Computed values

According to r2SCAN, GeSe2 (germanium(IV) selenide) in Fdd2 (shear strain of +5.4% between the [100] and [010] directions) has a CBM effective mass of 0.81 mₑ.
According to PBEsol, InGaS3 in P61 (pressurized to 3 GPa) has a CBM effective mass of 0.21 mₑ.
At the PBEsol level, LiCa2AgCl6 in R3 (+2% biaxial strain parallel to (0001), zero out-of-plane strain) shows a CBM effective mass of 0.48 mₑ.
At the r2SCAN level, SnNb2O6 in C2/c (-3.6% uniaxial strain along [100], other dimensions held) (remark: doubtful) shows a CBM effective mass of 1.44 mₑ.
At the mBEEF level, RuWO4 in I41md shows a CBM effective mass of 0.94 mₑ.
According to PBEsol, Ga2TeSe2 in P1 has a CBM effective mass of 0.13 mₑ.
According to AM05, CuCd2AlTe4 in I-42m has a CBM effective mass of 0.09 mₑ.
At the PBEsol level, B7N2P2As3 in Cm shows a CBM effective mass of 0.50 mₑ.
At the HSE06 level, Mg2GeS4 in Fd-3m shows a CBM effective mass of 0.18 mₑ.
According to r²SCAN+rVV10, cubic perovskite potassium cadmium trifluoride has a CBM effective mass of 0.46 mₑ.
According to GAM, CsCuBr2I in I4/mmm (remark: doubtful: the gap is so narrow that the bands may be inverted) has a CBM effective mass of 0.76 mₑ.
According to rev-vdW-DF2, In4Ga2Te3Se3 in P3m1 (at 4 GPa) (remark: doubtful: the gap is so narrow that the bands may be inverted) has a CBM effective mass of 0.23 mₑ.
According to r2SCAN, KTlMnSnI6 in R3 has a CBM effective mass of 0.41 mₑ.
According to r2SCAN, Pb4Sn3S6Se in Cm has a CBM effective mass of 0.22 mₑ.
According to HSE06, Rb2LiAuH6 in I4/mmm (-1% uniaxial strain along [100]) (remark: doubtful: two programs disagree under PBEsol) has a CBM effective mass of 0.89 mₑ.
At the r²SCAN+D3(BJ) level, C6H5I2N in P212121 (+2% biaxial strain parallel to (010), zero out-of-plane strain) shows a CBM effective mass of 1.76 mₑ.
At the WC level, Mg2Cu4SiGeS6Se2 in Cm (pressurized to 10 GPa) shows a CBM effective mass of 0.29 mₑ.
At the OFR2 level, 15R-carborundum in R3m (-1.6% [1-100] uniaxial strain) shows a CBM effective mass of 0.35 mₑ. As measured, unstrained SiC (15R, R3m) has an electron mass of 1 m_e.
At the PBEsol level, Pb2Cd6S7Se in P3m1 shows a CBM effective mass of 0.29 mₑ.
According to r²SCAN+D3(BJ)-ATM, C2H3N (ethanenitrile) in P21/c has a CBM effective mass of 2.08 mₑ.
According to SCAN, MgAg2C2O6 in P-3 has a CBM effective mass of 0.64 mₑ.
According to r²SCAN+D3(BJ), fcc Ar in Fm-3m has a CBM effective mass of 0.57 mₑ. In experiments on it, the electron mass is 0.5 m_e (solid, from Wannier series of Xe impurity, impurity exciton spectra).
According to r2SCAN, AgNa2AsS4 in Pmn21 has a CBM effective mass of 0.36 mₑ.
According to HSE06, PbTiAs2O8 in C2/m ((010)-plane biaxial strain: +1.5%) has a CBM effective mass of 1.25 mₑ.
According to LDA, GeH2Cl2 in C2/m (remark: doubtful: it relaxed to a cell whose proportions differ from the given one's by over 8%) has a CBM effective mass of 0.46 mₑ.
According to PBEsol, LaLuAl2O6 in P4/mmm (at 3 GPa) has a CBM effective mass of 0.48 mₑ.
According to r²SCAN+D3(BJ), SiCl2F3I in Cmce (pressurized to 0.5 GPa) has a CBM effective mass of 1.65 mₑ.
At the r2SCAN level, HgCd4Se2Te3 in R3m shows a CBM effective mass of 0.05 mₑ.
According to PBEsol+D3, Na3Cu3P2S8 in P1 has a CBM effective mass of 0.31 mₑ.
At the rVV10 level, C51H33Cl3O4S4 in P1 shows a CBM effective mass of 5.20 mₑ.
According to rVV10, Na2H16SO12 in P-1 has a CBM effective mass of 0.51 mₑ.
According to r2SCAN, RbTiSe2 in C2/c (remark: doubtful) has a CBM effective mass of 1.86 mₑ.